- clean (110) surface of molybdenum, surface Mo atom (bonded to 10 Mo, and to O of the adsorbate; level with the adsorbate-free surface's top heavy atom; one of 2 alike) beside reacted N2O (split into N2 (on Mo) and O (on Mo)), at a coverage of 0.89/nm²: RPBE ΔSCF on r2SCAN+rVV10 geometries (remark: other products may be lower) Mo 3d5/2 binding energy (referenced to the Fermi level, calibrated to one measured line) 227.81 eV, Mo 3d5/2 binding energy shift relative to the substrate peak -0.08 eV